Calculated properties

(20-23)-oriented Mn4Co4Ni surface (P-3m1) by r2SCAN → γ_surf 1.90 J/m2
MnFe2O4 (Cmcm), (023) surface by r2SCAN+U → γ_surf 1.08 J/m2